formula  symmetry  theory  result
PdRhIrO6  P-31c  r²SCAN  number of 4d electrons per palladium atom in filled states 8.1; occupied Pd 4d band center relative to the Fermi level -3.67 eV; number of 4d electrons per rhodium atom in filled states 7.0; occupied Rh 4d band center relative to the Fermi level -3.54 eV; number of 5d electrons per iridium atom in filled states 6.4; occupied Ir 5d band center relative to the Fermi level -4.49 eV
La3 Pd5  Cmcm  r²SCAN  number of 5d electrons per lanthanum atom in filled states 2.0; occupied La 5d band center relative to the Fermi level -2.56 eV; number of 4f electrons per lanthanum atom in filled states 0.2; occupied La 4f band center relative to the Fermi level -2.51 eV; number of 4d electrons per palladium atom in filled states 9.3; occupied Pd 4d band center relative to the Fermi level -3.20 eV
B4 Mo1 Y1  Pbam  r²SCAN  number of 4d electrons per yttrium atom in filled states 2.0; normalized first moment of the occupied Y 4d projected density of states about the VBM -3.55 eV; number of 4d electrons per molybdenum atom in filled states 5.0; normalized first moment of the occupied Mo 4d projected density of states about the VBM -3.06 eV; number of 2p electrons per boron atom in filled states 2.5; normalized first moment of the occupied B 2p projected density of states about the VBM -4.18 eV
Ba1 Er4 O17 Si5  P21/m  r²SCAN  number of 5p electrons per barium atom in filled states 5.9; normalized first moment of the occupied Ba 5p projected density of states about the VBM -10.28 eV; number of 5d electrons per erbium atom in filled states 1.2; normalized first moment of the occupied Er 5d projected density of states about the VBM -2.80 eV; number of 3p electrons per silicon atom in filled states 0.9; normalized first moment of the occupied Si 3p projected density of states about the VBM -3.93 eV
Ba3Te2Se  P-3m1  r2SCAN+rVV10  number of 5p electrons per barium atom in filled states 6.0; normalized first moment of the occupied Ba 5p projected density of states about the VBM -12.45 eV; number of 5s electrons per tellurium atom in filled states 1.9; normalized first moment of the occupied Te 5s projected density of states about the VBM -9.22 eV; number of 5p electrons per tellurium atom in filled states 5.4; normalized first moment of the occupied Te 5p projected density of states about the VBM -0.90 eV
C3 Cu3 Mn4 Sc2  C2/c  r²SCAN  number of 2p electrons per carbon atom in filled states 3.4; occupied C 2p band center relative to the Fermi level -4.51 eV
NbRh5  Cmmm  r²SCAN  number of 4d electrons per niobium atom in filled states 4.0; occupied Nb 4d band center relative to the Fermi level -3.22 eV; number of 4d electrons per rhodium atom in filled states 8.2; occupied Rh 4d band center relative to the Fermi level -2.92 eV
Ce1 Cs1 S5 Sc1  Cmcm  r2SCAN+rVV10  number of 3p electrons per sulfur atom in filled states 4.6; normalized first moment of the occupied S 3p projected density of states about the VBM -2.18 eV
C9H12O5  P21  r2SCAN+rVV10  number of 2p electrons per carbon atom in filled states 2.6; normalized first moment of the occupied C 2p projected density of states about the VBM -4.89 eV; number of 1s electrons per hydrogen atom in filled states 0.7; normalized first moment of the occupied H 1s projected density of states about the VBM -4.89 eV; number of 2p electrons per oxygen atom in filled states 4.5; normalized first moment of the occupied O 2p projected density of states about the VBM -3.47 eV
Hf1 N4 Ti1 Zr2  P2/m  r²SCAN  number of 5d electrons per hafnium atom in filled states 2.3; occupied Hf 5d band center relative to the Fermi level -4.95 eV; number of 4d electrons per zirconium atom in filled states 2.5; occupied Zr 4d band center relative to the Fermi level -4.32 eV; number of 3d electrons per titanium atom in filled states 2.5; occupied Ti 3d band center relative to the Fermi level -3.54 eV
Ag1 Ba1 In1 Te3  P21/m  r2SCAN+rVV10  number of 4d electrons per silver atom in filled states 9.9; normalized first moment of the occupied Ag 4d projected density of states about the VBM -4.27 eV; number of 5p electrons per barium atom in filled states 6.0; normalized first moment of the occupied Ba 5p projected density of states about the VBM -13.54 eV; number of 5s electrons per indium atom in filled states 1.1; normalized first moment of the occupied In 5s projected density of states about the VBM -5.92 eV
MoRh5  Cmmm  r²SCAN  number of 4d electrons per molybdenum atom in filled states 5.0; occupied Mo 4d band center relative to the Fermi level -3.47 eV; number of 4d electrons per rhodium atom in filled states 8.2; occupied Rh 4d band center relative to the Fermi level -3.12 eV
Al1 Co2 Tm2  Immm  r²SCAN  number of 5d electrons per thulium atom in filled states 2.2; occupied Tm 5d band center relative to the Fermi level -2.22 eV; number of 3d electrons per cobalt atom in filled states 7.9; occupied Co 3d band center relative to the Fermi level -1.90 eV; number of 3p electrons per aluminum atom in filled states 2.4; occupied Al 3p band center relative to the Fermi level -2.68 eV
Y6NiIr  Pmc21  r²SCAN  number of 4d electrons per yttrium atom in filled states 2.0; occupied Y 4d band center relative to the Fermi level -1.47 eV; number of 3d electrons per nickel atom in filled states 8.9; occupied Ni 3d band center relative to the Fermi level -1.99 eV; number of 5d electrons per iridium atom in filled states 8.1; occupied Ir 5d band center relative to the Fermi level -2.80 eV
huntite-type TmAl3(BO3)4  -  r²SCAN  number of 5d electrons per thulium atom in filled states 1.1; normalized first moment of the occupied Tm 5d projected density of states about the VBM -3.18 eV; number of 3p electrons per aluminum atom in filled states 0.7; normalized first moment of the occupied Al 3p projected density of states about the VBM -4.45 eV; number of 2p electrons per boron atom in filled states 1.0; normalized first moment of the occupied B 2p projected density of states about the VBM -4.72 eV
Ir1 La6 Sn2  P-62m  r²SCAN  number of 5d electrons per lanthanum atom in filled states 2.2; occupied La 5d band center relative to the Fermi level -1.53 eV; number of 4f electrons per lanthanum atom in filled states 0.1; occupied La 4f band center relative to the Fermi level -1.27 eV; number of 5d electrons per iridium atom in filled states 8.0; occupied Ir 5d band center relative to the Fermi level -2.62 eV
I1 Ra2 Sb1  R-3m  r2SCAN+rVV10  number of 5s electrons per antimony atom in filled states 1.8; normalized first moment of the occupied Sb 5s projected density of states about the VBM -7.16 eV; number of 5p electrons per antimony atom in filled states 5.0; normalized first moment of the occupied Sb 5p projected density of states about the VBM -0.38 eV; number of 5p electrons per iodine atom in filled states 5.8; normalized first moment of the occupied I 5p projected density of states about the VBM -3.66 eV
Ga12 Pd1 Y3  P4/mmm  r²SCAN  number of 4p electrons per gallium atom in filled states 1.9; occupied Ga 4p band center relative to the Fermi level -3.58 eV
Y2ZnB2  Cmmm  r²SCAN  number of 4d electrons per yttrium atom in filled states 2.2; occupied Y 4d band center relative to the Fermi level -2.16 eV; number of 3d electrons per zinc atom in filled states 9.9; occupied Zn 3d band center relative to the Fermi level -7.21 eV; number of 2p electrons per boron atom in filled states 2.6; occupied B 2p band center relative to the Fermi level -3.26 eV
Ba1 Cr1 S2  P4/nmm  r²SCAN  number of 5p electrons per barium atom in filled states 6.0; occupied Ba 5p band center relative to the Fermi level -14.02 eV; number of 3d electrons per chromium atom in filled states 4.8; occupied Cr 3d band center relative to the Fermi level -2.64 eV; number of 3p electrons per sulfur atom in filled states 5.1; occupied S 3p band center relative to the Fermi level -3.92 eV
Ga1 Mn2 Nb1  P4/mmm  r²SCAN  number of 4p electrons per gallium atom in filled states 2.7; occupied Ga 4p band center relative to the Fermi level -3.21 eV
In5 Ir2 La4  P2/m  r²SCAN  number of 5s electrons per indium atom in filled states 1.2; occupied In 5s band center relative to the Fermi level -5.29 eV; number of 5p electrons per indium atom in filled states 1.9; occupied In 5p band center relative to the Fermi level -2.06 eV
Hf4 Mg1 Zn1  P4/mmm  r²SCAN  number of 5d electrons per hafnium atom in filled states 3.2; occupied Hf 5d band center relative to the Fermi level -1.79 eV; number of 3d electrons per zinc atom in filled states 9.9; occupied Zn 3d band center relative to the Fermi level -7.45 eV
Cu2Zn7Ga2  C2/m  r²SCAN  number of 4p electrons per gallium atom in filled states 3.2; occupied Ga 4p band center relative to the Fermi level -4.30 eV
BaUP2S8  P42/mbc  r2SCAN+rVV10  number of 5p electrons per barium atom in filled states 6.0; normalized first moment of the occupied Ba 5p projected density of states about the VBM -12.22 eV; number of 6d electrons per uranium atom in filled states 2.3; number of 5f electrons per uranium atom in filled states 2.8; normalized first moment of the occupied U 5f projected density of states about the VBM -0.59 eV; number of 3p electrons per phosphorus atom in filled states 2.8
F8 Pd2 Ru1  C2/m  r²SCAN  number of 4d electrons per palladium atom in filled states 8.3; normalized first moment of the occupied Pd 4d projected density of states about the VBM -2.51 eV; number of 4d electrons per ruthenium atom in filled states 5.6; normalized first moment of the occupied Ru 4d projected density of states about the VBM -4.05 eV; number of 2p electrons per fluorine atom in filled states 5.6; normalized first moment of the occupied F 2p projected density of states about the VBM -4.98 eV
Au4 Ba1 Mg1 Sn2  R-3m  r²SCAN  number of 5p electrons per barium atom in filled states 6.0; occupied Ba 5p band center relative to the Fermi level -13.81 eV; number of 5d electrons per gold atom in filled states 9.7; occupied Au 5d band center relative to the Fermi level -4.86 eV; number of 5s electrons per tin atom in filled states 1.7; occupied Sn 5s band center relative to the Fermi level -7.36 eV
MnTaWO6  P42nm  r2SCAN+U  number of 2p electrons per oxygen atom in filled states 5.0; normalized first moment of the occupied O 2p projected density of states about the VBM -4.24 eV
Au1 Cu4 Pd3  P4/mmm  r²SCAN  number of 4d electrons per palladium atom in filled states 9.5; occupied Pd 4d band center relative to the Fermi level -2.56 eV; number of 3d electrons per copper atom in filled states 9.8; occupied Cu 3d band center relative to the Fermi level -2.15 eV; number of 5d electrons per gold atom in filled states 9.8; occupied Au 5d band center relative to the Fermi level -4.74 eV
Y2WRu5B2  P4/mbm  r²SCAN  number of 2p electrons per boron atom in filled states 2.4; occupied B 2p band center relative to the Fermi level -3.63 eV
Ag2 Al4 Sc3  C2/m  r²SCAN  number of 3d electrons per scandium atom in filled states 1.9; occupied Sc 3d band center relative to the Fermi level -1.72 eV; number of 4d electrons per silver atom in filled states 9.7; occupied Ag 4d band center relative to the Fermi level -5.57 eV; number of 3p electrons per aluminum atom in filled states 2.6; occupied Al 3p band center relative to the Fermi level -2.78 eV
Na3 Pu1 Se8 Y3  R-3m  r2SCAN+rVV10  number of 4d electrons per yttrium atom in filled states 1.8; number of 6d electrons per plutonium atom in filled states 2.4; number of 5f electrons per plutonium atom in filled states 5.1; normalized first moment of the occupied Pu 5f projected density of states about the VBM -1.16 eV; number of 4p electrons per selenium atom in filled states 4.7; normalized first moment of the occupied Se 4p projected density of states about the VBM -1.70 eV